{"formula": "Ga3As2Sb", "sg": "Imm2", "case": "biaxial ε_∥ = +0.75%, (001) plane", "xc": "GGA-PBEsol", "unit-cell parameter a [Å]": 4.144, "b lattice parameter [Å]": 12.42, "c-axis length [Å]": 5.766, "crystal density [g/cm³]": 5.381, "mean nearest-neighbor separation [Å]": 2.486, "smallest first-neighbour distance of gallium [Å]": 2.461}
{"formula": "Pb5Ge2Si5", "sg": "P3m1", "case": "under 8 GPa", "xc": "LDA", "unit-cell parameter a [Å]": 3.640, "c-axis length [Å]": 24.19, "crystal density [g/cm³]": 7.906, "mean nearest-neighbor separation [Å]": 2.474, "smallest first-neighbour distance of lead [Å]": 2.588, "longest Pb bond length in the first coordination shell [Å]": 3.171}
{"formula": "Ni3Cu3Sn2", "sg": "Pm", "case": "+3% biaxial strain in the (001) plane", "xc": "GGA-PBE", "unit-cell parameter a [Å]": 4.818, "b lattice parameter [Å]": 4.446, "c-axis length [Å]": 5.270, "crystal density [g/cm³]": 8.886, "mean nearest-neighbor separation [Å]": 2.597, "smallest first-neighbour distance of tin [Å]": 2.616}
{"formula": "LiTiV2O6", "sg": "Cm", "case": "-2.4% biaxial strain in the (100) plane", "xc": "GGA-PBEsol", "unit-cell parameter a [Å]": 12.56, "b lattice parameter [Å]": 2.863, "c-axis length [Å]": 5.710, "crystal density [g/cm³]": 4.193, "mean nearest-neighbor separation [Å]": 1.935, "smallest first-neighbour distance of titanium [Å]": 1.876}
{"formula": "SmLaRh2Pt2", "sg": "Imm2", "case": "biaxial ε_∥ = -1.5%, (001) plane", "xc": "GGA-PBEsol", "unit-cell parameter a [Å]": 5.286, "b lattice parameter [Å]": 5.325, "c-axis length [Å]": 7.749, "crystal density [g/cm³]": 13.48, "mean nearest-neighbor separation [Å]": 2.804, "smallest first-neighbour distance of samarium [Å]": 3.116}
{"formula": "Co3Al3Si4", "sg": "Im-3m", "xc": "GGA-PBE", "unit-cell parameter a [Å]": 8.102}
{"formula": "SrAl2HfO6", "sg": "Imm2", "xc": "GGA-PBE", "unit-cell parameter a [Å]": 5.384, "b lattice parameter [Å]": 7.528, "c-axis length [Å]": 5.265, "crystal density [g/cm³]": 6.475, "mean nearest-neighbor separation [Å]": 1.976, "smallest first-neighbour distance of strontium [Å]": 2.319}
{"formula": "HfSeTe", "case": "2D sheet", "xc": "GGA-PBEsol", "unit-cell parameter a [Å]": 3.797, "mean nearest-neighbor separation [Å]": 2.721, "distance between the outermost atomic planes [Å]": 3.339}
{"formula": "W2MoO9", "sg": "Cmmm", "xc": "r²SCAN", "unit-cell parameter a [Å]": 7.404, "b lattice parameter [Å]": 12.80, "c-axis length [Å]": 3.804, "crystal density [g/cm³]": 5.598, "mean nearest-neighbor separation [Å]": 1.902, "smallest first-neighbour distance of oxygen [Å]": 1.899}
{"formula": "InGaPSb", "sg": "P3m1", "case": "+2.4% biaxial strain in the (0001) plane", "xc": "GGA-PBEsol", "unit-cell parameter a [Å]": 4.326, "c-axis length [Å]": 6.888, "crystal density [g/cm³]": 5.016, "mean nearest-neighbor separation [Å]": 2.506, "smallest first-neighbour distance of antimony [Å]": 2.657, "longest Sb bond length in the first coordination shell [Å]": 2.828}
{"formula": "CoNiGeSi", "sg": "Pmm2", "xc": "GGA-PBEsol", "unit-cell parameter a [Å]": 2.930, "b lattice parameter [Å]": 3.368, "c-axis length [Å]": 14.37, "crystal density [g/cm³]": 7.666, "mean nearest-neighbor separation [Å]": 2.343, "smallest first-neighbour distance of germanium [Å]": 2.373}
{"formula": "In3As2Sb", "sg": "Imm2", "case": "-3% uniaxial strain along [100]", "xc": "GGA-PBE", "unit-cell parameter a [Å]": 4.351, "b lattice parameter [Å]": 13.46, "c-axis length [Å]": 6.425, "crystal density [g/cm³]": 5.440, "mean nearest-neighbor separation [Å]": 2.704, "smallest first-neighbour distance of antimony [Å]": 2.815}